[r2SCAN] ZnRh₃ (Cmmm, #65): bulk resistivity times mean free path along the axis where the product is largest = 7.28 ×10⁻¹⁶ Ω m²